First-principles data

According to rev-vdW-DF2, the band of the O-H stretch of OH bonded to Ru and Si (one mode per cell) at the reacting site before the step O-Ru(C5H5)* + HCOOH → O-Ru(O2CH)* + CpH (earlier: RuCp2 binds at O-H and loses Cp as CpH) on hydroxylated (101) face of α-cristobalite SiO$_2$ with 4.9 OH nm⁻² present as single silanols (1.6 nm² cell) has a mean bond length ⟨r⟩ of the stretching bonds of 0.974 angstrom.